Computed values

transition-state theory on rev-vdW-DF2//r2SCAN+rVV10 gives H2 adsorbed on methyl-functionalized amorphous SiO2 representing SiOCH (Si-CH3 density 2.8 nm⁻², OH density 1.4 nm⁻²) after the surface reaction O-H* + MoO2Br2 → O-MoO2Br* + HBr (1.45 nm² periodic slab model) (remark: not checked against measurements; one patch of a glass that a learned potential made; the slab may have a lower form) a log10 of the rate constant of molecular desorption in s⁻¹ (150 °C) of 12.7, a log10 of the rate constant of molecular desorption in s⁻¹ (250 °C) of 12.6, a log10 of the rate constant of molecular desorption in s⁻¹ (350 °C) of 12.5 and a log10 of the rate constant of molecular desorption in s⁻¹ (450 °C) of 12.5. ωB97M(2) with measured sublimation enthalpies and rev-vdW-DF2's formation energy of the solid predicts that the reaction 7 AlH3(N(CH3)3)(g) + TiBr4(g) → Al3Ti(s) + 4 AlH2Br(g) + 7 N(CH3)3(g) + 13/2 H2(g) (remark: the same calculation in ωB97M-V missed its lab check) has a reaction enthalpy at 298 K of 2.77 eV. r2SCAN+rVV10 predicts that the reaction C5H7O2* + H2O → Hacac + OH* at a full inhibitor layer of acetylacetone (enol) (bound by Hacac + OH* → C5H7O2* + H2O; 2.0 per nm²) on a-TiO2 with a surface OH coverage of 4.1 per nm² (1.46 nm² periodic slab model) (remark: one patch of a glass that a learned potential made) has a length of the new O-Ti bond in the product of 1.83 Å. optB88-vdW//r2SCAN+rVV10 predicts that (ethylcyclopentadienyl)(pyrrolyl)ruthenium adsorbed on a full inhibitor layer of acetylacetone (enol) (bound by Hacac + NH2* → C5H7O2* + NH3; 3.4 per nm²), less one molecule per cell, on amorphous Si3N4 with 4.3 NH2 and 4.3 NH per nm² (1.16 nm² cell) (remark: not checked against measurements; one patch of a glass that a learned potential made; the slab has a lower form) has a molecular adsorption energy (negative if bound) of -1.08 eV. GGA-PBEsol gives the band of the antisymmetric Mo-F stretch of F bonded to Mo (mixed with the Mo-O stretch of OH bonded to Mo; bend of OH bonded to two Al; the higher in wavenumber of 2 such; one mode per cell) at the reacting site after the step O-MoF5* + H2O → O-MoF4(OH)* + HF (earlier: MoF6 binds at O-H and loses F as HF) on hydroxylated α-Al2O3(0001) (15.3 bridging OH/nm²) (slab model with a cell area of 1.4 nm²) (remark: not checked against measurements; the product may have lower forms; less sure, as it couples to atoms that were held; rough, from few k-points) an infrared intensity (per cell, summed over both in-plane directions) of 250 km/mol. r2SCAN+rVV10 predicts that the reaction [C6H13S]* + MoO2Cl2 → Cl* + [C6H13S]MoO2Cl at a full inhibitor layer of hexanethiol (bound by HexSH → C6H13S* + ½ H2; 5.6 per nm²), less one molecule per cell, on bare TiN(100) (1.78 nm² cell) (remark: not checked against measurements; a lower path may exist; from a constrained structure, not a true saddle; its electronic state is in doubt; the top may be a constrained point on the way into the layer) has a transition-state energy (relative to the separated reactants) of -0.31 eV. rev-vdW-DF2//r2SCAN+rVV10 predicts that the reaction O-H* + Mo(MeCp)(CO)2(NO) → O-Mo(CO)2(NO)* + MeCpH (Mo(MeCp)(CO)2(NO) = dicarbonyl(methylcyclopentadienyl)(nitrosyl)molybdenum) on monoclinic ZrO2(-111), hydroxylated (4.5 bridging OH per nm²) (1.33 nm² periodic slab model) (remark: not checked against measurements) has a reaction energy (from the separated reactants to the adsorbed products) of 0.03 eV, a reaction energy (from the separated reactants to the separated products) of 0.33 eV and a desorption energy of the gaseous product of 0.30 eV. ωB97M-V//ωB97X-D3(BJ) gives gaseous Ge(O)H2 (name: dihydridooxogermanium) (remark: the ion is at best metastable) a change in the cation's energy on relaxing from the neutral's geometry of -0.28 eV.